## reaction Co(acac)3(g) + Al(CH3)3(g) → CoAl(s) + 4 CH3CCH(g) + 6 CO(g) + 7 H2(g), acac: acetylacetonate
optB88-vdW//rev-vdW-DF2 results
remark: this method missed its lab check, putting depositions too far uphill
ΔE_rxn (electronic): 16.51 eV
ΔG at 200 °C with each gas at 1 bar: 4.06 eV
ΔG at 300 °C with each gas at 1 bar: 1.90 eV
ΔG at 400 °C with each gas at 1 bar: -0.26 eV

## reaction Ta((CH3)3CN)(N(CH3)2)3(g) + 3 Al(CH3)3(g) → Al3Ta(s) + CH3C(CH2)CH3(g) + 3 CH3NCH2(g) + 4 C2H4(g) + HCN(g) + 7 H2(g)
optB88-vdW//rev-vdW-DF2 results
remark: this method missed its lab check, putting depositions too far uphill
ΔE_rxn (electronic): 10.65 eV
ΔG at 200 °C with each gas at 1 bar: 2.19 eV
ΔG at 300 °C with each gas at 1 bar: 0.74 eV
ΔG at 400 °C with each gas at 1 bar: -0.71 eV

## reaction Ir(acac)(CO)2(g) + SiH2Cl2(g) → IrSi(s) + CH3C(O)CHCCH2(g) + 1/2 CO2(g) + 3/2 CO(g) + 2 HCl(g) + 1/2 H2O(g), acac: acetylacetonate
rev-vdW-DF2 results
remark: this method missed its lab check, putting depositions too far uphill
ΔE_rxn (electronic): 2.72 eV
ΔG at 200 °C with each gas at 1 bar: 0.02 eV
ΔG at 300 °C with each gas at 1 bar: -0.49 eV
ΔG at 400 °C with each gas at 1 bar: -1.00 eV

## reaction Ru(EtCp)(dmpd)(g) + 2 CH3OH(g) → Ru(s) + 7 C2H4(g) + 2 CO(g), dmpd: 2,4-dimethylpentadienyl
RPBE//rev-vdW-DF2 results
remark: this method missed its lab check, putting depositions too far uphill
ΔE_rxn (electronic): 3.70 eV
ΔG at 200 °C with each gas at 1 bar: -1.62 eV
ΔG at 300 °C with each gas at 1 bar: -2.61 eV
ΔG at 400 °C with each gas at 1 bar: -3.58 eV

## Mo deposition reaction MoF5(g) + 5/3 (CH3)2NNH2(g) → Mo(s) + 5/3 CH3NCH2(g) + 5/6 N2(g) + 5 HF(g)
rev-vdW-DF2 results
remark: this method missed its lab check, putting depositions too far uphill
ΔE_rxn (electronic): 1.55 eV
ΔG at 200 °C with each gas at 1 bar: -1.97 eV
ΔG at 300 °C with each gas at 1 bar: -2.63 eV
ΔG at 400 °C with each gas at 1 bar: -3.30 eV

## the reaction Ti(CH3CH(CH3)O)4(g) + 3 SiH3Cl(g) → TiSi2(s) + SiHCl3(g) + 4 CH3C(CH3)O(g) + 6 H2(g)
optB88-vdW//rev-vdW-DF2 results
remark: this method missed its lab check, putting depositions too far uphill
ΔE_rxn (electronic): 5.62 eV
ΔG at 200 °C with each gas at 1 bar: 0.24 eV
ΔG at 300 °C with each gas at 1 bar: -0.71 eV
ΔG at 400 °C with each gas at 1 bar: -1.66 eV

## reaction Rh(EtCp)(cod)(g) + 39/2 HCHO(g) → Rh(s) + 39/2 CO(g) + 15 CH4(g), cod: 1,5-cyclooctadiene
rev-vdW-DF2 results
remark: this method missed its lab check, putting depositions too far uphill
ΔE_rxn (electronic): -6.92 eV
ΔG at 200 °C with each gas at 1 bar: -17.12 eV
ΔG at 300 °C with each gas at 1 bar: -19.13 eV
ΔG at 400 °C with each gas at 1 bar: -21.10 eV

## the reaction 2 TaCl5(g) + 11 Al(CH3)3(g) → Ta2Al(s) + 10 Al(CH3)2Cl(g) + 13 CH3(g)
RPBE//rev-vdW-DF2 results
remark: this method missed its lab check, putting depositions too far uphill
ΔE_rxn (electronic): 16.91 eV
ΔG at 200 °C with each gas at 1 bar: 9.06 eV
ΔG at 300 °C with each gas at 1 bar: 7.65 eV
ΔG at 400 °C with each gas at 1 bar: 6.25 eV